Computed values

rhombohedral Mg5Ni3O8 (magnesium nickel oxide) (R-3m) by GW (G0W0 from r2SCAN) → theoretical lowest direct bandgap 5.39 eV, bandgap calculated with spin–orbit coupling (SOC) 5.31 eV, quasiparticle weight at the valence band maximum 0.71, QP weight at the CBM 0.83
trigonal CaAgIrF6 (calcium silver iridium fluoride) (P-31c) by r2SCAN → m*_DOS (electrons) 0.61 m_e, effective density of states in the conduction band at 300 K 1.2e+19 cm⁻³, energy distance from the lowest conduction band to the next 0.52 eV, hole effective mass m_h* 7.8 m_e, valence-band density-of-states effective mass 13 m_e, VB effective density of states at 300 K 1.2e+21 cm⁻³
TiRu4Si3 (Pmmm) by r2SCAN → DOS at E_F 0.15 per eV per atom
orthorhombic VP4O12 (Pbcn) by r2SCAN+U → mean net atomic charge of V from Bader analysis 2.36 e, mean net atomic charge of P from Bader analysis 3.87 e, mean net atomic charge of O from Bader analysis -1.49 e
hexagonal intermetallic Lu5Rh3 (P63/mcm) by r2SCAN → Rh magnetic moment 0.03 μ_B
tetragonal Ca4AuBiO (calcium gold bismuth oxide) (I4mm) by r2SCAN+rVV10 → N(E_F) including spin-orbit coupling 0.30 per eV per atom
Na2SrMnBr6 (R3) by HSE06 → max. abs. magnetic moment per Mn atom (within atomic spheres) 4.58 μ_B
monoclinic K2Cd2Te2S (C2/m) by HSE06 → theoretical energy band gap 2.44 eV
monoclinic Pd3Au2Sb2 (palladium gold antimonide) (C2/m) by r2SCAN → elastic stiffness constant C11 142 GPa, elastic stiffness constant C12 141 GPa, elastic stiffness constant C13 83.0 GPa, elastic stiffness constant C22 170 GPa, elastic stiffness constant C23 81.5 GPa, elastic stiffness constant C33 173 GPa
orthorhombic intermetallic Sr2PdAgAl4 (Amm2) by r2SCAN → unscreened plasma energy of the conduction electrons 4.40 eV, lowest bare plasma energy over all polarisations 3.72 eV, position of the lowest plasmon resonance 12.24 eV, localised surface plasmon Q factor (−ε_1/ε_2) for 633 nm light 0.24, fraction of incident sunlight absorbed by an opaque specimen 41 %, visible light transmittance of a 10 nm film 38 %
trigonal Rb3Eu(PO4)2 (P-3m1) by r2SCAN → effective hole mass parallel to the ab plane 5.0 m_e, hole effective mass along c 6.8 m_e
C13H13BrO4S (P-1) by r2SCAN+SOC → VB spin splitting 0.00 meV, valence-band spin-splitting strength α_v 0.00 eV Å, CB spin splitting 0.00 meV, SOC-induced spin-splitting parameter α (conduction band) 0.00 eV Å